Computed values

## methylated a-SiO₂ (SiOCH model) with 2.8 Si-CH₃ and 1.4 OH per nm², tricarbonyl(1,3-cyclohexadiene)ruthenium adsorbed on a full inhibitor layer of (dimethylamino)trimethylsilane (bound by SiMe3(NMe2) + H* → SiC3H9* + C2H7N; 0.7 per nm²), in-plane cell area 1.45 nm²
transition-state theory on optB88-vdW//r²SCAN+rVV10 results
remark: not checked against measurements; one patch of a glass that a learned potential made; the slab may have a lower form; with estimated vibrations
Arrhenius activation energy for molecular desorption (250 °C): 0.72 eV
log10[k_des,mol (s⁻¹)] at 150 °C: 9.4
log10[k_des,mol (s⁻¹)] at 250 °C: 11.1
log10[k_des,mol (s⁻¹)] at 350 °C: 12.2